Crystal, Symmetry, Method, Bulk modulus [GPa]
V₂Co₃Si, P6₃/mmc, r²SCAN, 175